Computed values

Hf$_{2}$V$_{3}$Rh [R$\bar{3}$m, #166], Y$_{\mathrm{Hf}}$ center, 1 out of 8 by r²SCAN (remark: doubtful: the average over energy may be far from the value at the Fermi level itself, and can even change the other way) => density of states within about 0.4 eV of the Fermi energy 0.910 states/eV per atom
Y$_{2}$ZrN$_{3}$ [I4/mmm, #139], La$_{\mathrm{Y}}$ center, 1 out of 10 by r2SCAN+SOC => density of states within about 0.4 eV of the Fermi energy 0.191 states/eV per atom
Sr$_{2}$MnFeO$_{6}$ [P4/mmm, #123], neutral v$_{\mathrm{O}}$ center (next to 1 Fe and 1 Mn), 40 atoms per supercell by r2SCAN+rVV10 => density of states within about 0.4 eV of the Fermi energy 0.082 states/eV per atom, spin polarization near E$_{F}$ 59.48 %, net magnetic moment of the simulation cell (spin only) 29.97 μB, highest spin moment of any atom 3.683 μB
Ta5NbRh2 [P-4m2] by TM => density of states within about 0.4 eV of the Fermi energy 0.697 states/eV per atom
Co$_{2}$Al$_{5}$ [P6$_{3}$/mmc, #194], Zn$_{\mathrm{Co}}$ center (6-fold site), 1 out of 8 by r²SCAN => density of states within about 0.4 eV of the Fermi energy 0.306 states/eV per atom
HfTi$_{2}$In [P4/mmm, #123], Pb$_{\mathrm{In}}$ center, 1 out of 8 by r2SCAN+rVV10 => density of states within about 0.4 eV of the Fermi energy 1.115 states/eV per atom
ordered Hf$_{0.25}$Ti$_{0.75}$Si [Pmc2$_{1}$, #26], neutral v$_{\mathrm{Hf}}$ center, 32 atoms per supercell by MGGAC => density of states within about 0.4 eV of the Fermi energy 0.447 states/eV per atom
Au$_{2}$GaTe$_{3}$ [Cc, #9] by HSE06 => density of states within about 0.4 eV of the Fermi energy 0.343 states/eV per atom